Compound  Symmetry  System  Method  Result
B2 AuLu  Pm-3m, no. 221  -  WC+SOC  density of states within about 0.2 eV of the Fermi energy 0.483 states/eV per atom; average Fermi velocity 6.909 10⁵ m/s
CN2Ti3  I4/mmm, no. 139  -  optB88-vdW  density of states within about 0.2 eV of the Fermi energy 0.352 states/eV per atom
LaAgAl2 intermetallic  P4/nmm, no. 129  -  PBEsol+SOC  density of states within about 0.2 eV of the Fermi energy 0.438 states/eV per atom
fluorite-type Ga2Pt  -  at 2 gigapascals  DFT (PBE)  density of states within about 0.2 eV of the Fermi energy 0.394 states/eV per atom; average Fermi velocity 10.28 10⁵ m/s